First-principles data

MnCrO4 (space group P2/c) | r2SCAN+U | formation energy per atom: -1.86 eV per atom
cubic ordered Mg₀.₇₅Hg₀.₂₅Se (space group P4̄3m) | r2SCAN+rVV10 | formation energy per atom: -1.14 eV per atom
rhombohedral AsF₃ (arsenic trifluoride) (space group R3m) | r2SCAN+D4 | formation energy per atom: -2.28 eV per atom
monoclinic Hg₂OI (space group C2/c) | PBE | formation energy per atom: -0.29 eV per atom
Ba2MgHgO4 (space group P4/mmm) | r2SCAN+rVV10 | formation energy per atom: -2.32 eV per atom
cubic ordered CaMg₀.₅Zn₁.₅ (space group P4₁32) | r2SCAN | formation energy per atom: -0.23 eV per atom
chalcopyrite beryllium silicon nitride | PBE | formation energy per atom: -1.19 eV per atom
hexagonal rubidium antimonide | HSE06 | formation energy per atom: -0.42 eV per atom
monoclinic CuRbCl₄ (space group C2/c) | r2SCAN | formation energy per atom: -1.16 eV per atom
UPdBi (space group P63mc) | r2SCAN | formation energy per atom: -0.55 eV per atom
monoclinic Rb₂GeSe₃ (space group C2/m) | PBE | formation energy per atom: -0.88 eV per atom
monoclinic Al₃Tl₂K₂F₁₃ (space group P2₁/c) | r2SCAN+rVV10 | formation energy per atom: -3.38 eV per atom
tetragonal ScNi₂O₄ (space group I4₁/a) | r2SCAN | formation energy per atom: -2.05 eV per atom
RhTeCl (space group P3m1) | r2SCAN+rVV10 | formation energy per atom: -0.70 eV per atom
monoclinic Mn₂Y₂C₃ (space group C2/m) | r2SCAN | formation energy per atom: -0.35 eV per atom
trigonal Sn₄NdSb₄ (space group P3̄m1) | PBEsol | formation energy per atom: -0.25 eV per atom
LaAuO (space group P4/nmm) | r2SCAN+rVV10 | formation energy per atom: -2.40 eV per atom
RbYbLuF6 (space group P3m1) | r2SCAN | formation energy per atom: -3.90 eV per atom
orthorhombic PtK₂S (space group Cmcm) | r2SCAN | formation energy per atom: -0.86 eV per atom
Ga2ReO6 (space group P42/mnm) | r2SCAN | formation energy per atom: -1.88 eV per atom
orthorhombic SnNi₄P₃ (space group Pmn2₁) | r2SCAN | formation energy per atom: -0.40 eV per atom
W2Br3Cl3 (space group P-62m) | HSE06+D3 | formation energy per atom: -0.63 eV per atom
tetragonal K₂CdN₁₂ (space group I4̄) | r2SCAN | formation energy per atom: 0.14 eV per atom
triclinic MoEuO₄Cl (space group P1̄) | r2SCAN | formation energy per atom: -2.49 eV per atom
hexagonal CaBaSb (space group P6̄2m) | r2SCAN+rVV10 | formation energy per atom: -1.06 eV per atom
tetragonal Os₂BaSi₂ (space group I4/mmm) | r2SCAN | formation energy per atom: -0.46 eV per atom
orthorhombic CuLaCa₃ (space group Cmcm) | r2SCAN | formation energy per atom: -0.05 eV per atom
orthorhombic HgAgTlTeSe (space group Pnma), ISPIN = 1 | r2SCAN+rVV10 | formation energy per atom: -0.24 eV per atom
monoclinic ThP₂O₇ (thorium pyrophosphate) (space group C2/c) | r2SCAN+rVV10 | formation energy per atom: -2.98 eV per atom
rhombohedral Cr₂Mn₃O₈ (space group R3̄m) | r2SCAN | formation energy per atom: -1.98 eV per atom
Li6MgSn2 (space group P-3m1) | r2SCAN | formation energy per atom: -0.38 eV per atom
orthorhombic AgCs₂Sb (space group Cmcm) | r2SCAN+rVV10 | formation energy per atom: -0.50 eV per atom